Calculated properties

DFT-r2SCAN run on amorphous InGaZnO4 of low density (5.53 g/cm³), O atom (bonded to 1 In, 2 Ga and 1 Zn; 2.96 Å from the defect) at interstitial H (charge -1; as a hydroxyl; nearest metals Ga at 2.3 Å, Ga at 2.4 Å, Ga at 3.0 Å, Ga at 3.0 Å and Ga at 3.1 Å) (remark: such values missed their lab check; a learned potential made the glass; metals trap two of the electrons, and in HSE06 such forms are almost never as stable as charge +1; includes a lasting rearrangement of the glass) finished: oxygen-17 quadrupolar coupling C_Q = 3.17 MHz, asymmetry parameter η of the electric field gradient tensor = 0.51